Calculated properties

Formula; Case; Theory; Remark; Result
isolated neutral Mo–Bi diatomic system; lowest electronic state found, unrestricted calculation; scalar-relativistic MP2; unlike r2SCAN's; difference between the numbers of majority- and minority-spin electrons at 0.5 Å 3
an isolated pair of neutral Fe and Rb atoms; lowest electronic state found, spin-unrestricted; scalar-relativistic r2SCAN; -; "difference between the numbers of majority- and minority-spin electrons at 2 Å 3; difference between the numbers of majority- and minority-spin electrons at 2.2 Å 3; difference between the numbers of majority- and minority-spin electrons at 2.4 Å 3"